Simulation summary

Crystal & Symmetry & Case & Method & Remark & Isotropic ³¹P hyperfine coupling a [MHz] & Axial ³¹P hyperfine coupling b (A∥ = a + 2b) [MHz] \\
\hline
zinc-blende GaP & F-43m & Pd on Ga's site, charge 0, spin 3/2, about Td symmetry, nucleus: P with 4 Ga at 2.36 to 2.37 Å, 5.94 Å from the atom with the most spin, mean of 12 alike & r2SCAN on HSE06 geometries & the ground state is unsure; the isotropic part lacks core polarization & 17.2 & 4.14 \\
4H-silicon carbide & - & magnesium substitutional on silicon paired with a phosphorus substitutional on carbon, 4H polytype, charge 0, spin 1/2, on the quasi-cubic site of C and the quasi-cubic site of Si, about Cs symmetry, nucleus: P with 3 Si at 2.13 to 2.15 Å and 1 Mg at 2.34 Å, part of the defect, 3.22 Å from the atom with the most spin & PBEsol on HSE06 geometries & rough, as it's sensitive to the k-mesh; the isotropic part lacks core polarization; in a test radical the isotropic part was over 25% off the all-electron value & 12.9 & 9.38 \\
InP (indium phosphide) & - & oxygen substitutional on phosphorus paired with hydrogen at an interstitial site, charge +1, spin 1/2, about C3v symmetry, nucleus: P with 4 In at 2.54 to 2.56 Å, 3.98 Å from the atom with the most spin, mean of 3 alike & PBEsol on HSE06 geometries & this charge is never the stable one; the isotropic part lacks core polarization; in a test radical the isotropic part was over 25% off the all-electron value & 43.5 & 16.6 \\
HfSiO4 & I41/amd & La on Hf's site next to P on Si's site, charge -1, spin 1/2, about C1 symmetry, nucleus: P with 4 O at 1.58 to 1.68 Å, part of the defect and with the most spin & r2SCAN on HSE06 geometries & this charge is never the stable one; the isotropic part lacks core polarization & 2774 & 134 \\